formula & case & theory & remark & result \\
\hline
Al(N(CH3)2)2(dmap) adsorbed on Al-terminated Ni2Al3(10-11) & dmap: 1-dimethylamino-2-propoxide & rev-vdW-DF2 & - & shortest bond from adsorbate Al to surface Al 2.51 Å; shortest bond from adsorbate O to surface Al 1.92 Å; shortest bond from adsorbate N to surface Al 2.04 Å; C-C bond length within the adsorbate 1.52 Å; Al-O bond length within the adsorbate 1.92 Å; C-O bond length within the adsorbate 1.45 Å \\
Al(CH3)2Cl adsorbed on Al-terminated RuAl(100) precovered with 1.9 PF3 per nm² & 1.07 nm² cell & rev-vdW-DF2 & an adsorbed state may be short-lived & shortest bond from adsorbate Al to surface Al 2.62 Å; shortest bond from adsorbate Al to surface Ru 2.62 Å; shortest bond from adsorbate C to surface Al 2.20 Å; shortest bond from adsorbate Cl to surface Al 2.33 Å; longest Al-C bond length within the adsorbate 2.15 Å; Al-Cl bond length within the adsorbate 2.37 Å \\
Al(CH3CH(CH2)CH3)3 adsorbed on Al/Sc-terminated Al3Sc(111) precovered with 2.0 Me-amd per nm² & 2.03 nm² cell, Me-amd: N,N'-dimethylacetamidinate & rev-vdW-DF2 & - & shortest bond from adsorbate Al to surface Al 2.94 Å; shortest bond from adsorbate Al to surface Sc 3.09 Å; shortest bond from adsorbate C to surface Sc 2.55 Å; longest Al-C bond length within the adsorbate 2.06 Å; longest C-C bond length within the adsorbate 1.56 Å \\
Al(CH3)2Cl adsorbed on the Al/Co-terminated (110) surface of CoAl precovered with Al at 14.3 nm⁻² & surface cell area 0.91 nm² & rev-vdW-DF2 & it may split as it lands & shortest bond from adsorbate Al to surface Al 2.65 Å; shortest bond from adsorbate C to surface Al 2.15 Å; shortest bond from adsorbate Cl to surface Al 2.39 Å; longest Al-C bond length within the adsorbate 2.20 Å; Al-Cl bond length within the adsorbate 2.35 Å \\
AlFI2 on aluminum-terminated D0₂₃-structured ZrAl3(110) & - & rev-vdW-DF2 & - & shortest bond from adsorbate Al to surface Al 2.79 Å; shortest bond from adsorbate Al to surface Zr 2.80 Å; shortest bond from adsorbate F to surface Al 1.89 Å; shortest bond from adsorbate I to surface Al 2.85 Å; Al-F bond length within the adsorbate 1.85 Å; longest Al-I bond length within the adsorbate 2.71 Å \\